Calculated properties

According to rev-vdW-DF2//r2SCAN+rVV10, bis(cyclopentadienyl)cobalt adsorbed on a full inhibitor layer of butanethiol (bound by BuSH → C4H9S* + ½ H2; 6.1 per nm²) on bare copper(111) (slab cell with a surface area of 1.48 nm²) (remark: not checked against measurements) has a molecular E_ads, negative for exothermic adsorption of -0.32 eV.
According to HSE06-D3(BJ)//r2SCAN+rVV10, bis(ethylcyclopentadienyl)ruthenium adsorbed on a full inhibitor layer of ethanol (bound by EtOH + OH* → C2H5O* + H2O; 5.6 per nm²) on Cu2O(100) surface bearing 5.6 bridging OH groups per nm², representing the native oxide of copper (slab cell with a surface area of 1.43 nm²) (remark: not checked against measurements) has a molecular E_ads, negative for exothermic adsorption of -0.60 eV.
According to r2SCAN+rVV10, bis(cyclopentadienyl)dimethylhafnium adsorbed on a full inhibitor layer of (dimethylamino)trimethylsilane (bound by SiMe3(NMe2) + H* → SiC3H9* + C2H7N; 2.5 per nm²), less one molecule per cell, on amorphous HfO2 with 6.7 OH/nm² (slab cell with a surface area of 1.19 nm²) (remark: not checked against measurements; one patch of a glass that a learned potential made) has a molecular E_ads, negative for exothermic adsorption of -1.05 eV.
According to r2SCAN+rVV10, butanal adsorbed on bare tungsten(110) (slab cell with a surface area of 1.13 nm²) has a molecular E_ads, negative for exothermic adsorption of -2.76 eV.
According to rev-vdW-DF2//r2SCAN+rVV10, trimethylgallium adsorbed on a full inhibitor layer of aniline (bound by aniline → C6H6N* + ½ H2; 2.6 per nm²) on bare molybdenum(110) (slab cell with a surface area of 1.54 nm²) (remark: not checked against measurements) has a molecular E_ads, negative for exothermic adsorption of -0.60 eV.
At the optB88-vdW//r2SCAN+rVV10 level, HfCl4 adsorbed on a full inhibitor layer of 1,2,4-triazole (bound by triazole + NH2* → C2H2N3* + NH3; 3.4 per nm²), less one molecule per cell, on a-Si3N4 surface bearing 4.3 NH2 groups and 4.3 NH groups per nm² (slab cell with a surface area of 1.16 nm²) (remark: not checked against measurements; one patch of a glass that a learned potential made; the slab has a lower form) shows a molecular E_ads, negative for exothermic adsorption of -2.01 eV.
At the rev-vdW-DF2//r2SCAN+rVV10 level, MoCl5 adsorbed on a full inhibitor layer of benzotriazole (bound by benzotriazole + OH* → C6H4N3* + H2O; 2.1 per nm²) on amorphous SiO2 with 4.1 OH/nm² (slab cell with a surface area of 1.45 nm²) (remark: not checked against measurements; one patch of a glass that a learned potential made; the slab has a lower form) shows a molecular E_ads, negative for exothermic adsorption of -0.78 eV.
At the HSE06-D3(BJ)//r2SCAN+rVV10 level, HfCl4 adsorbed on a full inhibitor layer of pyridine (bound by pyridine + H* → C5H6N*; 1.4 per nm²), less one molecule per cell, on amorphous TiO2 with 4.1 OH/nm² (slab cell with a surface area of 1.46 nm²) (remark: not checked against measurements; one patch of a glass that a learned potential made) shows a molecular E_ads, negative for exothermic adsorption of -2.67 eV.